Computed values

a Si vacancy near the interface of SiO2 on relaxed Si0.75Ge0.25(001), 3.8 Å into the Si0.75Ge0.25 from interface 1, at a site bonded to 1 Ge + 3 Si / HSE06 (remark: one site in one model; shallow levels aren't counted; includes a wider rearrangement of the stack; the defect moves or rebonds away from this site) / stable charge across the gap of Si0.75Ge0.25: 0.00 e
B on Si's site with added H near the HfO$_2$/SiO$_2$/Si$_{0.75}$Ge$_{0.25}$(001) interface, with Si$_{0.75}$Ge$_{0.25}$ strained to Si, 7.3 Å from interface 1 into the Si$_{0.75}$Ge$_{0.25}$, whose upper (001) face abuts SiO$_2$ / HSE06 (remark: one site in one model; shallow levels aren't counted) / stable charge across the gap of Si0.75Ge0.25: 0.00 e